Computed values

LDA (VWN) run on tantalum niobium carbide (TaNb4C5) (R-3m) (remark: doubtful: the k-mesh, or the interpolation on it, may be too coarse) finished: density of states N(E) averaged over approximately E_F ± 0.2 eV = 0.386 states/eV per atom